Computed values

| Crystal | Case | Theory | Remark | Result |
|---|---|---|---|---|
| PtSSe (Se-Pt-S from the bottom) on PtSe<sub>2</sub> bilayer as its top layer slides from the AbC AbC into the AbC BcA stacking | sites lettered from the bottom, anions in capitals, strained to a common lattice | rev-vdW-DF2 | not checked against measurements | lattice constant 3.669 Å; change in the electrostatic potential step (vacuum above minus below) -14.5 mV; switchable 2D polarization (half the magnitude of the change in the vertical dipole per area) 0.064 pC/m |
| CuInP<sub>2</sub>S<sub>6</sub>-type CuInP<sub>2</sub>Se<sub>6</sub> monolayer | at -4% biaxial strain, relaxed from a polar start, dipole pointing down | r2SCAN meta-GGA | not checked against measurements | lattice constant 6.189 Å; thickness between its outer atomic planes 3.58 Å; out-of-plane 2D polarization (positive upward) 3.52 pC/m; electrostatic potential step (vacuum above minus below) 0.397 V; mean in-plane 2D stress (positive if tensile) -4.36 N/m |
| parallel bilayer of MgI<sub>2</sub> along the sliding pathway from AbC/AbC to AbC/BcA stacking | sites lettered from the bottom, anions in capitals | rev-vdW-DF2 | not checked against measurements | lattice constant (fixed at the lone layer's) 4.154 Å |
| bilayer of α-In<sub>2</sub>Se<sub>3</sub>-type In<sub>2</sub>S<sub>3</sub> (fourfold side up) on α-In<sub>2</sub>Se<sub>3</sub>-type In<sub>2</sub>S<sub>3</sub> (fourfold side down) sliding from AbBcA BaCcB to AbBcA CbAaC stacking | at -4% biaxial strain, sites lettered from the bottom, anions in capitals | r2SCAN+rVV10 | not checked against measurements; a layer's own planes slip at some shifts, so it may keep its form only by symmetry | lattice constant (fixed at the lone layer's with this strain) 3.713 Å; change in the electrostatic potential step (vacuum above minus below) -6.4 mV; switchable 2D polarization (half the magnitude of the change in the vertical dipole per area) 0.028 pC/m; interlayer binding energy 16.50 meV/Å²; peak interlayer shear stress 309 MPa |
| bilayer of GaSe-type GaInSe2 (Se-Ga-In-Se from the bottom) on GaSe-type GaInSe2 (Se-In-Ga-Se from the bottom) sliding from AbbA BccB to AbbA CaaC stacking | sites lettered from the bottom, anions in capitals | rev-vdW-DF2 | not checked against measurements | lattice constant (fixed at the lone layer's) 3.904 Å; change in the electrostatic potential step (vacuum above minus below) 43.6 mV; switchable 2D polarization (half the magnitude of the change in the vertical dipole per area) 0.193 pC/m; 2D elastic constant C11 of one layer 59.8 N/m; 2D elastic constant C12 of one layer 14.9 N/m |
| bilayer of α-In2Se3-type Al2Se3 (fourfold side down) sliding from AbBcA BaAcB to AbBcA CbBaC stacking | sites lettered from the bottom, anions in capitals | DFT-LDA | not checked against measurements | lattice constant (fixed at the lone layer's) 3.711 Å |
| a CuInP2S6-type monolayer of AgBiP2Se6 | relaxed from a polar start, dipole pointing up | DFT (PBEsol) | not checked against measurements | lattice constant 6.591 Å; thickness between its outer atomic planes 3.52 Å; out-of-plane 2D polarization (positive upward) 1.71 pC/m; electrostatic potential step (vacuum above minus below) 0.193 V |
| parallel bilayer of CdI2-type ZnBr2 on SnS2 sliding from AbC AbC to AbC BcA stacking | sites lettered from the bottom, anions in capitals, strained to a common lattice | r2SCAN+rVV10 | not checked against measurements | lattice constant 3.681 Å; biaxial strain of the SnS2 layer 0.70 %; biaxial strain of the CdI2-type ZnBr2 layer -1.16 %; change in the electrostatic potential step (vacuum above minus below) -21.5 mV; switchable 2D polarization (half the magnitude of the change in the vertical dipole per area) 0.095 pC/m; interlayer binding energy (in AbC AbC stacking) 13.91 meV/Å² |